Si dangling bond (backed by two O and one Ge) with added H near the interface of SiO2 on Ge(001), 1.1 Å into the amorphous SiO2 from interface 2
functional: DFT (r2SCAN)
remark: one site in one model; this method missed its lab check
Si–H interatomic distance, q = 0: 1.479 Å
harmonic Si-H stretch frequency at charge 0: 2232 1/cm
fundamental Si-H stretch frequency (anharmonic), charge state 0: 2165 1/cm
harmonic Si-D stretch wavenumber at charge state 0: 1606 1/cm
Si-D stretch frequency including anharmonicity, defect charge 0: 1571 1/cm

Si_3≡Si• + H near the Al2O3/Si(001) interface, 0.6 Å into the Si from interface 2, the lower (001) face of Si against Al2O3
functional: DFT (r2SCAN)
remark: one site in one model; this method missed its lab check
Si–H interatomic distance, q = 0: 1.495 Å
harmonic Si-H stretch frequency at charge 0: 2138 1/cm
fundamental Si-H stretch frequency (anharmonic), charge state 0: 2065 1/cm
harmonic Si-D stretch wavenumber at charge state 0: 1538 1/cm
Si-D stretch frequency including anharmonicity, defect charge 0: 1500 1/cm

SiO2 on Si(001) (model 3), Si dangling bond (backed by three Si, a centre of the Pb family) with added H near the interface, 0.9 Å into the Si from interface 1
functional: DFT (r2SCAN)
remark: one site in one model; this method missed its lab check
Si–H interatomic distance, q = 0: 1.490 Å
harmonic Si-H stretch frequency at charge 0: 2180 1/cm
fundamental Si-H stretch frequency (anharmonic), charge state 0: 2113 1/cm
harmonic Si-D stretch wavenumber at charge state 0: 1568 1/cm
Si-D stretch frequency including anharmonicity, defect charge 0: 1533 1/cm